Calculated properties

compound	case	theory	remark	typical nearest-neighbour Ti–Ti separation [Å]	typical interatomic distance from titanium to the closest silicon [Å]	typical nearest-neighbour Si–Si separation [Å]
TiSi₂ as a non-crystalline solid	melt-quenched	DFT-PBEsol	a learned potential made the glass	2.95	2.52	2.41